Computed values

When GeV3OS4 (#2) is calculated with r2SCAN+rVV10, the density ρ is 4.13 g/cm3, the energy relative to the most stable decomposition products is 149 meV atom⁻¹ and the cohesive energy (E_coh) is 4.99 eV atom⁻¹.